Formula  Case  Functional  Separation from the middle plane of the host sheet [Å]  Distance to the defect center projected onto the sheet plane [Å]  Bader net charge Q_Ar [e]  Distance from the guest Ar to the nearest O atom in the sheet [Å]  Distance from the guest Ar to the nearest C atom in the sheet [Å]  Pore expansion (mean in-plane displacement of the nearest atoms away from the guest) [Å]
one Ar atom on free-standing graphene with a divacancy whose 4 rim atoms are replaced by O  at the saddle point for passage through the sheet  r2SCAN+rVV10  0.00  0.02  0.01  2.36  2.70  0.15